| Compound | Symmetry | Case | Functional | Remark | Result |
|---|---|---|---|---|---|
| ScIrAl2(001) surface | Cmcm | t_film = 10.5 Å | HSE06 hybrid DFT | - | calculated bandgap energy 0.0 eV |
| La2PtCuGe4 | Amm2 | (010) surface, 10.9 Å film | DFT (PBEsol) | - | electron work function 3.9 eV |
| Rb2MoBr5I | I4mm | neutral I antisite on the Br site (5-fold site), vs. pure elements, 36 atoms/cell | PET-OMat-S (machine-learned potential) | - | energy of formation 0.6 eV |
| HgAsP | P3m1 | Sb-for-P substitution, 1 out of 9 | HSE06+D3(BJ) | - | calculated max. energy gap near EF 0.324 eV; calculated energy gap between occupied and unoccupied states 0.324 eV |
| Ca3SiS | Imma | - | DFT (PBEsol) | - | bulk modulus B 42 GPa |
| SrMgPd | Pnma | - | r2SCAN+D3(BJ)-ATM | - | volume per atom 25 A^3/atom |
| Sc6IrAg5 | Cmmm | - | PET-OMAD-S (machine-learned potential) | - | volume per atom 19 A^3/atom |
| TiNi4 | I4/m | - | DFT-LDA | doubtful: it includes the strain energy of another functional's geometry | formation energy from the elements -0.3 eV/atom |